{"formula": "electron-induced dipolar dissociation of gaseous AlCl₂(NH₃) into Cl⁻ and AlCl(NH₃)⁺", "xc": "r²SCAN-D4//ωB97X-D3(BJ)", "remark": "not checked against measurements", "thermochemical threshold energy at 0 K [eV]": 7.43}
{"formula": "β-Si₃N₄", "case": "point defect C_N, 1 × 10²⁰ cm⁻³ defects of charge -1 on N sites (Wyckoff 2c, threefold axis), at 300 K within the relaxation time approximation, without scattering by free carriers", "xc": "r²SCAN + T-matrix and Boltzmann transport", "remark": "this method missed its lab check on dopants that give free carriers; the defect's scattering is probably a little low; the change in the bonds probably reaches beyond the atoms calculated; this method makes the pure crystal's conductivity far too high", "phonon frequency (below which 50% of the heat is carried) [THz]": 4.7, "phonon mean free path (below which 50% of the heat is carried) [nm]": 290}
{"formula": "amorphous HfO₂ with 6.7 OH groups/nm²", "case": "N atom (bonded to 2 C and Si) of intact adsorbed SiMe2(NMe2)2, adsorbate coverage of 0.84 per nm²", "xc": "r²SCAN ΔSCF on r²SCAN+rVV10 geometries", "remark": "its lab check passed, but had no case like this; one small patch, and a learned potential made the glass", "core-level N 1s binding energy (from the vacuum level of the adsorbate-free surface, calibrated to one measured line) [eV]": 403.25}
{"formula": "B3 AlAs", "case": "point defect Hᵢ, +1 charge state, 1 × 10²⁰ defects per cm³, excluding phonon scattering by free carriers", "xc": "HSE06 (partly with r²SCAN force constants) + T-matrix and Boltzmann transport", "remark": "the same calculation in r2SCAN missed its lab check on dopants that give free carriers; the defect's scattering is probably a little low; rough, as an atom is too loosely held to be harmonic", "mean phonon-defect scattering rate (0.5 THz) [ns⁻¹]": 0.10, "mean phonon-defect scattering rate (1 THz) [ns⁻¹]": 2.8, "mean phonon-defect scattering rate (1.5 THz) [ns⁻¹]": 64, "mean phonon-defect scattering rate (2 THz) [ns⁻¹]": 120, "mean phonon-defect scattering rate (3 THz) [ns⁻¹]": 57, "mean phonon-defect scattering rate (4 THz) [ns⁻¹]": 35}
{"formula": "wurtzite GaN", "sg": "P63mc", "case": "vacancy of Ga next to a vacancy of N, net spin 1 μB at charge +1 and 0 μB at charge 0", "xc": "HSE06 + one-dimensional multiphonon theory", "remark": "the carrier changes its orbital on the way; from an extrapolated curve; depends on where the coupling is taken; such values missed their lab check badly, and real capture can be far faster", "direct multiphonon capture cross-section at 300 K (hole capture at charge 0) [cm²]": 1.9e-16, "direct multiphonon capture cross-section at 150 K (hole capture at charge 0) [cm²]": 1.3e-16, "direct multiphonon capture cross-section at 450 K (hole capture at charge 0) [cm²]": 3.3e-16, "direct multiphonon capture coefficient at 300 K (hole capture at charge 0) [cm³/s]": 1.9e-09, "activation energy of the capture cross-section near 300 K (hole capture at charge 0) [eV]": 0.03}
{"formula": "Si-I", "case": "nearest-neighbor Zn_Si–Zn_Si pair, charge -2, atom: Si with 1 Zn at 2.33 Å and 3 Si at 2.33 to 2.36 Å, 2.3 Å from the defect", "xc": "HSE06 ΔSCF on r²SCAN geometries", "remark": "such values missed their lab check; one k-point can split like atoms by about 0.3 eV; the frozen core may make Si's shifts 10 to 20% too large", "core-level Si 2p binding-energy shift (relative to the perfect crystal) [eV]": -1.16}
{"formula": "cyclo[CH₂CH₂CH₂CH₂CHCH]* → cyclo[CH₂CH₂CH₂CHCHCH]* + H* on Ir(111)", "xc": "RPBE//rev-vdW-DF2", "remark": "the reactant is unbound in this method, so this means little", "activation barrier from the adsorbed reactant [eV]": 0.50}
{"formula": "the reaction Mo(N(CH3)2)4(g) + 3 (CH3)3CNH2(g) → Mo(s) + 3 CH3C(CH2)CH3(g) + HN(CH3)2(g) + 6 HCN(g) + 10 H2(g)", "xc": "optB88-vdW//rev-vdW-DF2", "remark": "this method missed its lab check, putting depositions too far uphill", "electronic reaction energy [eV]": 13.63, "reaction free energy with each gas at 1 bar (200 °C) [eV]": 0.17, "reaction free energy with each gas at 1 bar (300 °C) [eV]": -2.07, "reaction free energy with each gas at 1 bar (400 °C) [eV]": -4.34}
{"formula": "the reaction AlH(CH3)2I* → AlH(CH3)2* + I* on Al-terminated γ-TiAl(110)", "xc": "harmonic transition-state theory on optB88-vdW//rev-vdW-DF2", "remark": "the same calculation in rev-vdW-DF2 missed its lab check on barriers; an adsorbate has partly split; only an estimate, as no saddle converged", "log10 of the forward rate constant in s⁻¹ (200 °C)": 10.1, "log10 of the forward rate constant in s⁻¹ (300 °C)": 10.4, "log10 of the forward rate constant in s⁻¹ (400 °C)": 10.7}
{"formula": "gas-phase reaction SeCl(NH2) → SeCl + NH2", "xc": "a collision-limit estimate on ωB97M-V//PBE0-D3(BJ)", "remark": "not checked against measurements", "log10 of an upper bound on the high-pressure rate constant in s⁻¹ (200 °C)": -10.8, "log10 of an upper bound on the high-pressure rate constant in s⁻¹ (300 °C)": -5.9, "log10 of an upper bound on the high-pressure rate constant in s⁻¹ (400 °C)": -2.5}
{"formula": "clean α-Al₂O₃(0001) slab", "case": "surface O atom (bonded to Al, and to Si of the adsorbate; 2.1 Å above the adsorbate-free surface's top heavy atom) beside reacted SiI4 (split into I3Si (on Al and O) and I (on Al)), adsorbate coverage of 0.73 per nm²", "xc": "r²SCAN ΔSCF on r²SCAN+rVV10 geometries", "remark": "its lab check passed, but had no case like this; other products may be lower", "core-level O 1s binding energy (from the vacuum level of the adsorbate-free surface, calibrated to one measured line) [eV]": 536.42, "core-level O 1s binding-energy shift (relative to the substrate's own line) [eV]": 1.08, "initial-state part of the O 1s shift (relative to the substrate's own line) [eV]": 1.09, "final-state (screening) part of the O 1s shift (relative to the substrate's own line) [eV]": -0.01}
{"formula": "sphalerite ZnTe", "case": "point defect Clᵢ, under the most favourable growth conditions for the dopant, Δμ_Cl = -1.6 eV relative to the elemental phase", "xc": "r²SCAN+rVV10 with HSE06 band edges", "remark": "a lower state may be missing; not checked against measurements", "formation energy with Fermi level at valence band top (charge +1) [eV]": 1.60, "formation energy with Fermi level at valence band top (charge -1) [eV]": 3.36, "formation energy with Fermi level in mid gap [eV]": 2.20}